| Formula | Space group | System | Functional | Remark | Calculated smallest direct gap [eV] |
|---|---|---|---|---|---|
| BeCd4Te5 | I-4 | at 2 GPa | B3LYP | - | 2.329 |
| TeSe₂ | C2 | -1.6% strain applied along the [010] axis | optPBE-vdW | doubtful: it relaxed to a cell whose proportions differ from the given one's by over 8% | 0.544 |